[GGA-PBEsol] SnCr₈ (space group I4/mmm): cell volume per atom = 12.1 Å³ per atom
[AM05] Hg₃Cs₂Ge₂S₈ (space group P-1), neutral hydrogen interstitial (Hᵢ), 30 atoms per supercell: calculated max. energy gap near EF = 1.678 eV, calculated electronic gap between occupied and empty levels = 0.000 eV